Calculated properties

Compound; Symmetry; Case; Theory; Remark; Result
Ba2CdS3; P-3m1, no. 164; -; HSE; doubtful; reciprocal of the direction-averaged inverse hole effective mass 0.743 mₑ
BaAs2H8; C2/m, no. 12; -; vdW-DF-cx; -; theoretical band gap Eg 1.67 eV
Pb2MgZnS4; Pmm2, no. 25; -; r²SCAN; -; ΔEf -0.85 eV per atom
Hf3Zr3PdSb2; P-62m, no. 189; -; GGA-PBEsol; -; ΔEf -0.64 eV per atom
MgCdBe2Te4; P3m1, no. 156; -; PBEsol+D3(BJ); -; theoretical band gap Eg 1.39 eV
HfTi2Cr2N5; R3m, no. 160; +1.6% biaxial strain in the (0001) plane; HSE; -; net magnetization 0.54 μB/atom
monoclinic Ba2BiTaO6; -; +3% biaxial strain in the (010) plane, other dimensions held; r²SCAN; doubtful; reciprocal of the direction-averaged inverse hole effective mass 0.430 mₑ
Hf5TaAlC3; P3m1, no. 156; -; r²SCAN; -; density of states within about 0.2 eV of the Fermi energy 0.502 states/eV per atom
H6VO3F3; R3m, no. 160; at 6 GPa; GGA-PBEsol; -; average volume per atom 7.9 Å^3/atom
Ni6Al5Sn; Cmmm, no. 65; -; HSE; -; ΔEf -0.61 eV per atom
Ru5Co3; Im-3m, no. 229; -; HSE; doubtful; net magnetization 2.00 μB/atom
TaNbIr6; P-6m2, no. 187; +3% biaxial strain in the (0001) plane; GGA-PBEsol; -; average volume per atom 15.3 Å^3/atom
MgAu2Ga; Fm-3m, no. 225; +2.4% biaxial strain in the (001) plane; PBEsol+SOC; doubtful; average vF 10.22 10⁵ m/s
α-KrF2; I4/mmm; -; r2SCAN+D3(BJ); doubtful; reciprocal of the direction-averaged inverse hole effective mass 3.372 mₑ
BaAuAg; C2/m, no. 12; on the lattice of SrAuAg; GGA-PBEsol; -; density of states within about 0.2 eV of the Fermi energy 0.329 states/eV per atom
Ba3Nb2SnO9; P-3m1, no. 164; +2% biaxial strain in the (10-10) plane, other dimensions held; SevenNet-0 (machine-learned potential); doubtful: this method may have relaxed the cell to another structure than the given one; "ΔE vs. the undeformed cell -5.922 meV per atom; mean in-plane stress σ∥ (positive = tensile) -2.389 GPa"
VCrB2; Amm2, no. 38; -; BLYP; -; "density of states within about 0.2 eV of the Fermi energy 0.561 states/eV per atom; average vF 3.455 10⁵ m/s"
C5H13Cl3N2Mg; P21; -; SevenNet-0+D3(BJ) (machine-learned potential); -; frequency of the lowest Γ-point optical mode (negative values denote imaginary frequencies) 36.45 cm^-1
La3In2Ga; P-3m1; +0.8% biaxial strain in the (11-20) plane; HISS+SOC; -; density of states within about 0.2 eV of the Fermi energy 0.334 states/eV per atom
CoPtIr2Si4; Pm; -; vdW-DF-cx; -; average volume per atom 13.9 Å^3/atom
LaAsO4; I4_1/amd, no. 141; -; MACE-MPA-0 (machine-learned potential); -; bulk modulus K 110 GPa
BaYCu2Pb2; P-3m1, no. 164; -; r²SCAN; -; "unit-cell parameter a 4.694 Å; cell length c 8.299 Å; D_calc 8.051 g/cm³; mean nearest-neighbor separation 2.934 Å"
HfNbLiCuSn4; Pmm2, no. 25; on the lattice of HfZrLiCuSn4; GGA-PBEsol; -; "R at 589 nm 55.77 %; RI at 589 nm 3.536; Im(ñ) at 589 nm 3.377; RI at 193 nm 0.948; Im(ñ) at 193 nm 2.569"
Cu2SnSiP4; I-4, no. 82; -; HSE; -; ΔEf -0.04 eV per atom